First-principles data

A neutral missing nickel atom (v_Ni) (next to 12 Ni) in Al1 Ni7 (Fm3̄m) (supercell of 32 atoms, under aluminum-rich conditions) was studied in DFT (PBEsol), where its formation energy equals 1.78 eV.
Hf2 Si2 Ta1 Zr1 (Fmm2) was studied in r2SCAN meta-GGA, where its lattice constant a equals 5.181 Å, its lattice constant b equals 9.045 Å, its lattice constant c equals 9.207 Å, its density equals 10.55 g/cm³, its mean distance to the nearest neighbour equals 2.694 Å and its shortest distance between two atoms equals 2.591 Å.
La1 Ni1 Zn1 (P6̄2m) was studied in DFT (PBEsol), where its formation energy equals -0.37 eV/atom.
the Ag2 Ga2 Zn3 (001) surface (C2/m) (film 13.0 angstroms in thickness) was studied in r2SCAN+SOC, where its work function equals 4.53 eV.
A gallium atom occupying a silicon lattice site (Ga_Si) (site 2 of 3) in Ge2 Ru7 Si5 (P4/mmm) (x_Ga = 20%) was studied in r2SCAN meta-GGA, where its lattice constant a equals 2.945 Å, its lattice constant c equals 20.77 Å, its mean distance from the doped site to its 8 nearest neighbours equals 2.620 Å and its change in volume per atom equals 1.048 %.
Cu4 Mn1 Sc5 (P4/mmm) was studied in r2SCAN meta-GGA (remark: doubtful; without LO-TO splitting), where its highest zone-center phonon frequency equals 241 cm-1.
Within r2SCAN meta-GGA, a neutral missing zirconium atom (v_Zr) (11-fold site) in Ge1 Zr2 (P31m) (supercell size: 27 atoms) is found to have a density of states within about 0.4 eV of the Fermi level of 0.730 states/eV per atom.
xenotime-type ScAsO₄ was studied in DFT (PBEsol), where its formation energy equals -2.27 eV/atom.
The neutral calcium self-interstitial (Caᵢ) in Ca2 Cu1 N2 (I4/mmm) (supercell size: 25 atoms) was studied in v2-sregTM (remark: doubtful: the average over energy may be far from the value at the Fermi level itself, and can even change the other way), where its density of states within about 0.4 eV of the Fermi level equals 0.568 states/eV per atom.
Within SevenNet-l3i5 (machine-learned potential), ordered AlP₀.₄Sb₀.₆ (I4̄m2) is found to have an elastic constant C44 of 32.76 GPa, a Poisson's ratio (Hill average) of 0.309, a Vickers hardness (empirical estimate) of 3.990 GPa, a longitudinal speed of sound in a polycrystal of 5.187 km/s, a transverse speed of sound in a polycrystal of 2.727 km/s and an elastic Debye temperature of 305.4 K.
A neutral missing oxygen atom (v_O) (4-fold site) in Bi2 Ca1 O6 Zr1 (R3) (vs. pure elements, 30 atoms/cell) was studied in mBEEF (remark: doubtful: it includes the strain energy of another functional's geometry), where its formation energy equals 4.39 eV.
Al2 In2 Mo2 Sc1 (Imm2) was studied in WC (remark: doubtful: it includes the strain energy of another functional's geometry), where its energy of mixing from ScMo2Al4 and ScMo2In4 in the I4/mmm structure equals 35.60 meV/atom.